First-principles data

[optB88-vdW//r²SCAN+rVV10] clean Ru(0001), reaction FC6H4NH2 → C6H5FN* + H* (by N-H scission), in-plane cell area 1.01 nm² (remark: r2SCAN+rVV10 missed its lab check on barriers): activation energy Ea referenced to the adsorbed state = 1.00 eV, ETS relative to the separated reactants = -1.62 eV
[r²SCAN+rVV10] Si(100)-(2×1), with one Cl on each dimer atom, etch step (*Si)2(*SiCl)SiCl + MeOH(g) → (*Si)2(*SiCl)Si(OCH3) + HCl(g) (MeOH replacing Cl), 1.18 nm² cell (remark: this method missed its lab check on barriers): forward barrier from the adsorbed state = 0.58 eV, TS energy relative to isolated reactants = 0.38 eV, energy barrier for the back reaction from the adsorbed product complex = 0.35 eV, effective barrier (largest energy rise from an earlier to a later state along the pathway, including desorption) = 0.58 eV
[RPBE//r²SCAN+rVV10] amorphous SiO2 with 4.1 OH per nm², reaction O-H* + O-Hf(C5H5)(NMe2)2* → (O)2Hf(C5H5)(NMe2)* + HNMe2 (later ligand exchange; following O-H* + HfCp(NMe2)3 → O-Hf(C5H5)(NMe2)2* + HNMe2; the grafted Hf is bonded to one O of the surface), 1.45 nm² cell (remark: r2SCAN+rVV10 missed its lab check on barriers; one patch of a glass that a learned potential made): activation energy = 0.48 eV, reverse barrier height with respect to the products in their adsorbed state = 0.46 eV, overall reaction barrier, maximum energy rise from any state to a subsequent state, including product desorption = 0.48 eV
[rev-vdW-DF2//r²SCAN+rVV10] bare anatase TiO2(101) surface, etch step *OH + *OH → *O + H2O(g) (H2O forming from OH and a neighbouring OH; once the site has reacted with 2 HCl), 1.16 nm² slab cell (remark: not checked against measurements; the initial surface may have a lower form): activation energy = 0.72 eV
[optB88-vdW//r²SCAN+rVV10] non-crystalline Si3N4 with 4.3 surface NH2 and 4.3 surface NH per square nanometer, reaction Mo(C6H6)2 → Mo(C6H6)* + C6H6, in-plane cell area 1.16 nm² (remark: r2SCAN+rVV10 missed its lab check on barriers; a lower path may exist; its edge-sharing tetrahedra may be unusually reactive; one patch of a glass that a learned potential made; the saddle may be that of another motion; the slab has a lower form): activation energy Ea referenced to the adsorbed state = 1.95 eV
[RPBE//r²SCAN+rVV10] hydroxylated HfO2 (monoclinic) (-111), 2.3 terminal + 2.3 bridging OH/nm^2, reaction O-MoF5* + H2O → O-MoF4(OH)* + HF (co-reactant's ligand exchange; following O-H* + MoF6 → O-MoF5* + HF; the grafted Mo is bonded to two O of the surface), in-plane supercell area 1.31 nm² (remark: r2SCAN+rVV10 missed its lab check on barriers; a higher saddle may lie on the way; the barrier may be largely the molecule's release from another site; the reference surface relaxed to a lower form): Ea (relative to the adsorbed state) = 1.80 eV, ETS relative to separated reactants = 0.97 eV, reverse barrier height with respect to the products in their adsorbed state = 1.03 eV
[rev-vdW-DF2//r²SCAN+rVV10] H-covered Ge(111) with one adatom bound to each topmost Ge, etch step (*Ge)GeI3 → *GeI + GeI2(g) (GeI2 leaving), A_cell = 1.25 nm² (remark: r2SCAN+rVV10 missed its lab check on barriers): activation energy = 0.72 eV, energy barrier for the back reaction from the adsorbed product complex = 0.56 eV, effective barrier (largest energy rise from an earlier to a later state along the pathway, including desorption) = 0.80 eV
[rev-vdW-DF2//r²SCAN+rVV10] amorphous Ta2O5 with 4.7 OH per nm², reaction O-H* + Mo(NMe2)4 → O-Mo(NMe2)3* + HNMe2 (with further changes of bonds; Mo(NMe2)4 = tetrakis(dimethylamido)molybdenum), 1.27 nm² cell (remark: r2SCAN+rVV10 missed its lab check on barriers; a spin crossing wasn't calculated; one patch of a glass that a learned potential made; the path was followed in a higher electronic state; the slab has a lower form): activation energy Ea referenced to the adsorbed state = 0.95 eV, ETS relative to the separated reactants = -0.44 eV
[r²SCAN+rVV10] hydroxylated tetragonal SrTiO3(001), SrO-ended, with 3.3 OH that bridge two Sr and 3.3 lattice OH per nm², etch step *Sr + *OH + HF(g) + NH3(g) → *Sr-F + H2O(g) + NH3(g) (HF turning OH into H2O, with NH3 as the proton's relay, with its F going to Sr), 1.21 nm² slab cell (remark: not checked against measurements; a barrierless path may exist; a higher saddle may lie on the way; the saddle covers only a later part of the step; the saddle may be that of another motion; the surface is metastable, as it has a lower form): barrier height measured from the initial state of the reaction path = 0.03 eV, transition state energy with respect to the separated reactants = -1.64 eV, overall activation energy with desorption included, taken as the largest climb from any state to a later one = 1.33 eV
[rev-vdW-DF2//r²SCAN+rVV10] clean Si(001)-2×1 with a single P atom immediately beneath the site, reaction PH3(g) → PH2* + H* (dissociative adsorption) at the two atoms of one dimer (bare Si and bare Si), in-plane supercell area 2.36 nm² (remark: r2SCAN+rVV10 missed its lab check on barriers; the adsorbed state is at another site): Ea (relative to the adsorbed state) = 0.70 eV
[rev-vdW-DF2//r²SCAN+rVV10] AlN(0001), with NH2 on three in four of the top Al atoms and NH3 on the rest, reaction NH2* + EtOH → OEt* + NH3 (EtOH = ethanol), 1.00 nm² cell (remark: r2SCAN+rVV10 missed its lab check on barriers; an unconfirmed saddle; the polar slab has an unscreened field): activation energy Ea referenced to the adsorbed state = 2.82 eV, ETS relative to the separated reactants = 2.40 eV
[r²SCAN+rVV10] (2×1) phase of Cl-covered Si(001), reaction GeH4(g) + Cl* → H* + GeH3Cl(g) (exchange with a surface group; the two bonds swap partners) at a surface Ge atom next to Ge, in-plane supercell area 2.36 nm² (remark: not checked against measurements): Ea (relative to the adsorbed state) = 1.41 eV, ETS relative to separated reactants = 1.27 eV, reverse barrier height with respect to the products in their adsorbed state = 1.22 eV, overall reaction barrier, maximum energy rise from any state to a subsequent state, including product desorption = 1.41 eV
[r²SCAN+rVV10] clean Cu(111), reaction toluidine → C7H8N* + H* (by N-H scission; toluidine = p-toluidine), in-plane cell area 0.88 nm² (remark: this method missed its lab check on barriers): activation energy Ea referenced to the adsorbed state = 1.35 eV, ETS relative to the separated reactants = 0.03 eV
[rev-vdW-DF2//r²SCAN+rVV10] fluorinated (0001)-oriented alpha-phase Al2O3, fluorine areal density 15.3×10¹⁴ cm⁻², ligand transfer F* + AlCl(CH3)2 → Cl* + AlF(CH3)2, which hands Cl to a top Al atom (originally bonded to 3 O and 3 F; already with 1 Cl in place of as many F), 1.37 nm² slab cell (remark: r2SCAN+rVV10 missed its lab check on barriers; a lower path may exist; a surface atom is also pulled from its site): activation energy Ea, referenced to the adsorbed state = 1.39 eV, transition state energy with respect to the separated reactants = 1.05 eV, backward barrier from an intermediate = 0.79 eV
[rev-vdW-DF2//r²SCAN+rVV10] Mo(110) with 3.6 F per nm² on its terrace, etch step *MoOF3 + *F → MoOF4(g) (the Mo is an adatom, and takes F from the terrace), 1.12 nm² cell (remark: not checked against measurements; a lower path may exist; other bonds change too; the saddle may be that of another motion): activation energy = 1.23 eV, energy barrier of the back reaction from the adsorbed products = 0.99 eV, overall activation energy with desorption included, taken as the largest climb from any state to a later one = 4.12 eV
[RPBE//r²SCAN+rVV10] unmodified α-MoO3(010) surface, ligand transfer O* + TiF4 → O-TiF3* + F*, which hands F to a top Mo atom (originally bonded to 6 O), 1.29 nm² slab cell (remark: not checked against measurements; a lower path may exist; the slab may be too thin): activation energy Ea, referenced to the adsorbed state = 1.03 eV, transition state energy with respect to the separated reactants = 1.49 eV, reverse reaction barrier = 0.03 eV, largest cumulative energy rise between any state and a later one on the reaction pathway = 1.49 eV
[RPBE//r²SCAN+rVV10] clean Ir(111), reaction MoF6 → MoF5* + F* (dissociative adsorption), in-plane supercell area 1.02 nm² (remark: r2SCAN+rVV10 missed its lab check on barriers; a lower path may exist; other bonds change too): Ea (relative to the adsorbed state) = 0.77 eV, ETS relative to separated reactants = 1.29 eV, Ea,rev = 0.17 eV, max(Ej − Ei) over all states i and later states j of the reaction path = 1.29 eV
[RPBE//r²SCAN+rVV10] clean W(110), reaction HfCp(NMe2)3 → Hf(NMe2)3* + C5H5* (HfCp(NMe2)3 = (cyclopentadienyl)tris(dimethylamido)hafnium), in-plane cell area 1.13 nm² (remark: r2SCAN+rVV10 missed its lab check on barriers; a higher saddle may lie on the way; crowded by its periodic images; the adsorbed molecule has a nearly broken bond; the saddle may be that of another motion): activation energy Ea referenced to the adsorbed state = 1.05 eV
[RPBE//r²SCAN+rVV10] otherwise H-covered 4H-SiC(000-1) with bilayer steps, reaction CH3* + H* → CH2* + H2(g) (elimination from an adsorbed fragment; the group's H leaves with the other site's H, and its C atom bonds to that site) at an atom of a step's edge and a top atom bonded to it (Si-CH3 and C-H), 2.62 nm² cell (remark: not checked against measurements): activation energy = 4.40 eV, reverse barrier height with respect to the products in their adsorbed state = 1.46 eV